Compound  Space group  Case  Method  Calculated band gap [eV]
LaInO3  P63/mmc  -3% uniaxial strain along [11-20]  HSE  3.65